[r²SCAN] amorphous InGaZnO4 quenched at 3 K/ps, Ga atom (neighbours O at 1.81, 1.82 and 1.86 Å; H at 1.61 Å; nearest metal Zn at 2.98 Å; 1.61 Å from the defect) at an O vacancy holding one H (charge +1; as H on metal; the missing O was bonded to 2 Ga and 1 Zn; nearest metals Ga at 1.7 Å, Zn at 1.8 Å, Ga at 2.1 Å, Zn at 3.6 Å and In at 3.6 Å) (remark: such values missed their lab check; a learned potential made the glass; includes a lasting rearrangement of the glass): C_Q (e²qQ/h) of ⁷¹Ga = -10.0 MHz, quadrupole asymmetry parameter η = 0.75
[r²SCAN with semicore states] In-Ga-Zn oxide (amorphous, 1:2:1 metal atomic ratio), Ga atom (bonded to 4 O at 1.80 to 1.85 Å) (the higher in coupling of 2 such), defect-free, quenched sample 3 (remark: such values missed their lab check; a learned potential made the glass): C_Q (e²qQ/h) of ⁷¹Ga = -10.7 MHz
[LAK on r²SCAN geometries] glassy Ga2O3, Ga atom (bonded to 4 O at 1.82 to 1.90 Å) (the higher in coupling of 2 such), defect-free, quenched sample 1 (remark: such values missed their lab check; a learned potential made the glass): C_Q (e²qQ/h) of ⁷¹Ga = 17.1 MHz
[r²SCAN] amorphous Ga-Zn mixed oxide with a molar Ga-to-Zn ratio of 5:1, Ga atom (bonded to 4 O; 3.75 Å from the defect) at an O vacancy holding two H (charge +2; as one H on metal and a hydroxyl; the missing O was bonded to 3 Ga; nearest metals Ga at 1.8 Å, Ga at 1.9 Å, Ga at 2.2 Å, Ga at 3.4 Å and Ga at 3.7 Å) (remark: such values missed their lab check; a learned potential made the glass): C_Q (e²qQ/h) of ⁷¹Ga = -18.2 MHz, quadrupole asymmetry parameter η = 0.63
[r²SCAN with semicore states] amorphous In-Ga-Zn oxide (In:Ga:Zn = 1:3:2), Ga atom (bonded to 4 O at 1.81 to 1.89 Å) (the higher in coupling of 2 such), defect-free, quenched sample 4 (remark: such values missed their lab check; a learned potential made the glass): C_Q (e²qQ/h) of ⁷¹Ga = 20.9 MHz